Calculated properties

Compound	Symmetry	System	Theory	Result
La2AsO2	I4/mmm	-	HSE06	elastic constant C33 113.9 GPa; elastic constant C44 14.43 GPa; Poisson's ratio (Hill average) 0.331; longitudinal speed of sound in a polycrystal 4.149 km/s; transverse speed of sound in a polycrystal 2.084 km/s; elastic Debye temperature 250.3 K
Mg2ZnN2	I4/mmm	uniaxial [100] strain of +2%	PBE0-1/3	calculated smallest direct gap 2.664 eV